MnFe4Pt2Ni (Pm) by r²SCAN → density of states within about 0.4 eV of the Fermi level 0.623 states/eV per atom, spin polarisation near the Fermi level -52.89 %, largest spin moment on one atom 3.842 μB, energy relative to the Pmmm order 3.368 meV/atom